Calculated properties

crystal & symmetry & theory & result \\
\hline
InIrF6 & C2/m & HSE06 & computed VBM–CBM gap 3.56 eV \\
monoclinic Y$_2$CrNiSi$_2$C & Cm & r2SCAN & minimum chromium–carbon bond distance d$_{min}$ 1.78 angstrom; minimum nickel–carbon bond distance d$_{min}$ 1.89 angstrom; minimum nickel–silicon bond distance d$_{min}$ 2.33 angstrom; minimum chromium–silicon bond distance d$_{min}$ 2.39 angstrom; minimum yttrium–carbon bond distance d$_{min}$ 2.56 angstrom \\